Calculated properties

With HSE12, we obtain for a (100) film of Ag5Al3 (about 9 Å thick ({103} on the underlying tetragonal axes), with Cu for the outermost Ag) a calculated bandgap of 0.0 eV. With PBEsol, we obtain for In substituting for Mg in MgTiZn (P4/nmm) (1 in 8) a DOS within ~0.4 eV of EF of 0.761 states/eV per atom. With HSE06, we obtain for tetragonal CaGeMg (P4/nmm, tetragonal) a cell length a of 4.414 angstrom, a unit-cell edge length c of 7.331 angstrom, a theoretical density of 3.185 g/cm³, a mean nearest-neighbor separation of 2.891 angstrom and a closest atom–atom distance of 2.790 angstrom. With PBEsol, we obtain for orthorhombic Cu2Pd10Re3Ti (Pmmm, orthorhombic) a theoretical density of 13.14 g/cm³, a mean nearest-neighbor separation of 2.706 angstrom, a cell length a of 5.445 angstrom, a b of 5.471 angstrom, a unit-cell edge length c of 7.626 angstrom and an avg. distance from Ti to its 12 NNs of 2.710 angstrom.